orthorhombic cesium oxide (Pnnm, no. 58) by SevenNet-l3i5+D3(BJ) (machine-learned potential) (remark: doubtful: it relaxed to a cell whose proportions differ from the given one's by over 8%) -> energy per atom referenced to the R-3m structure 59.22 meV/atom
cubic indium (Im-3m, no. 229) by r2SCAN meta-GGA (remark: doubtful: it includes the strain energy of another functional's geometry) -> energy per atom referenced to the R-3m structure 17.70 meV/atom
B1 magnesium oxide by DFT (PBEsol) -> energy per atom referenced to the R-3m structure -60.26 meV/atom
1T-tungsten disulfide by r2SCAN+rVV10 (remark: doubtful: it includes the strain energy of another functional's geometry) -> energy per atom referenced to the R-3m structure 3.96 meV/atom
hexagonal antimony (P6₃/mmc, no. 194) by DFT-LDA (remark: doubtful) -> energy per atom referenced to the R-3m structure 195.6 meV/atom
awaruite (Ni₃Fe) by r2SCAN meta-GGA (remark: doubtful: it includes the strain energy of another functional's geometry) -> energy per atom referenced to the R-3m structure -118.2 meV/atom